{"formula": "Zr₂Ir₆B (100) surface", "sg": "Fm3̄m", "case": "outermost layer Zr₂Ir₂, subsurface Ir₄B", "xc": "r²SCAN", "vacuum work function [eV]": 4.61}